DFT results

| Formula | Symmetry | Theory | Frohlich constant for electrons | Electron-polaron binding energy Eb [meV] | Polaronic electron mass [m0] | Hole Fröhlich parameter αh | Hole polaron binding energy [meV] | Average LO phonon energy [meV] |
|---|---|---|---|---|---|---|---|---|
| HgZn2S3 | Fdd2, orthorhombic | r²SCAN | 0.617 | 19 | 0.17 | 1.34 | 41 | 30 |